Calculated properties

With DFT (PBE), we obtain for MnNiP (Pnma) an atomic volume of 11.4 Å³/atom.
Calculations on the (010) facet of Zn4S3Se (Cm) (film thickness 5.8 Å) with PBE0@PBE yield a calculated Eg (direct) of 4.527 eV.
Calculations on the (100) facet of hafnium cobalt nickel silicide (HfCoNiSi2) (I-4m2) (film thickness 7.4 Å) with r2SCAN meta-GGA (remark: doubtful: the cells may differ in a second way, such as a distortion that only some of them made, so their differences needn't come from the stated change) yield a work function φ of 4.48 eV.
With DFT-LDA, we obtain for the (110) surface of MgZnO2 (P4/mmm) (10.6 Å film) a CBM depth below vacuum of 2.99 eV.
Calculations on an ultrathin sheet of HfSSe (C2/m) (3 monolayers) with DFT-LDA yield an ionization potential (IP) of 5.93 eV.
Calculations on an ultrathin sheet of Hf2As2BrI (Pmm2) (1 ML) with PBE+D3(BJ) (remark: doubtful) yield a work function φ of 5.04 eV.
Calculations on Sb2SeTe2 (R3m) with MACE-MPA-0+D3(BJ) (machine-learned potential) yield an E_f of -0.19 eV/atom.
Calculations on the (010) facet of scandium vanadium boride (ScVB2) (P2_1/m) (film thickness 9.2 Å) with DFT (PBE) yield an average DOS within approximately ±0.2 eV of the Fermi level of 0.663 states/eV per atom.
Calculations on a Sn-on-P substitution (Sn_P) in hexagonal trilithium phosphide ((0001)-oriented, in-plane biaxial strain of +2%, 1 of 18 sites doped) with DFT (PBEsol) yield a lattice constant a of 4.314 angstrom, a unit-cell parameter c of 7.562 angstrom, a ⟨d⟩ from the doped site to its 11 NNs of 2.776 angstrom and a per-atom volume change ΔV/V0 of 0.881 %.
Calculations on a (110) thin film of Cs (caesium) (~8 Å thick, outermost Cs replaced by Cd) with r2SCAN+D3(BJ) yield an average DOS within approximately ±0.2 eV of the Fermi level of 0.959 states/eV per atom.
Calculations on strontium titanium ruthenium oxide (Sr2TiRuO6) (P4/mmm) with DFT (PBE) yield a magnetic moment per atom of 0.07 Bohr magnetons per atom.
With PBE+D3(BJ), we obtain for a neutral O vacancy (V_O) (site 3 of 4) in magnesium cadmium oxide (Mg5Cd2O7) (C2/m) (42-atom cell, μi = μi(pure element)) (remark: doubtful: it includes the strain energy of another functional's geometry) an E_form of 5.37 eV.
With r2SCAN meta-GGA, we obtain for a neutral Sc vacancy (V_Sc) (site 1 of 2) in yttrium scandium nitride (YSc2N3) (C2/m) (24-atom cell, μi = μi(pure element)) an E_form of 10.09 eV.
With SevenNet-0 (machine-learned potential), we obtain for intermetallic Nb2Mn (P-3m1) a frequency of the lowest Γ-point optical mode (negative values denote imaginary frequencies) of 117.5 cm-1.
With DFT (PBEsol), we obtain for a neutral N vacancy (V_N) (site 7 of 8) in Al3B5N8 (Cm) (32-atom cell, μi = μi(pure element)) an E_form of 6.29 eV.
With DFT (PBE), we obtain for the (010) surface of PtPdSi2 (Pmc21) (12.1 Å film) a work function φ of 4.76 eV.
With DFT (PBE), we obtain for a neutral N self-interstitial (N_i) in scandium indium nitride (Sc3InN4) (I4/mmm) (32-atom host supercell) a total spin magnetic moment of the cell of 1 μ_B and a largest local spin magnetic moment μ_spin of 0.236 μ_B.
Calculations on MgZnSi2O6 (R3) with MACE-MPA-0 (machine-learned potential) yield a Hill shear modulus of 89.53 GPa, a Hill Young's modulus EH of 230.1 GPa, an elastic constant C11 of 392.2 GPa, an elastic constant C12 of 142.0 GPa, an elastic constant C13 of 71.86 GPa and an elastic constant C33 of 288.1 GPa.
With DFT (PBEsol), we obtain for a neutral Si-on-Sn antisite defect (Si_Sn) (next to 1 Si and 3 Sn) in tin silicide (Sn3Si5) (P1) (supercell of 32 atoms, under silicon-rich conditions) an E_form of 0.15 eV.
With DFT (PBEsol), we obtain for Cl substituting for Se in K2Se (I4/mmm) (under +1.5% of biaxial strain in the (001) plane, 1 in 8) a substitution energy of -0.06 eV.
With DFT (PBEsol), we obtain for a neutral C vacancy (V_C) in Zr2CN (Pmmm) (+3% equibiaxial strain in (100) ∥ cubic {110}, supercell size: 32 atoms) an average DOS within approximately ±0.4 eV of the Fermi level of 0.275 states/eV per atom.
Calculations on intermetallic VFe2Al (Immm) (at a (110) biaxial strain of +2%) with optB88-vdW yield a calculated occupied-unoccupied gap of 0.000 eV.
With DFT (PBE), we obtain for the (001) facet of B20 nickel monosilicide (P2_13) (film thickness 4.5 Å) a γ_surf of 0.94 J m⁻².
With PBE+D3(BJ), we obtain for an ultrathin sheet of In2SeS (P6_3mc) (3 monolayers) (remark: doubtful) a CBM depth below vacuum of 5.02 eV.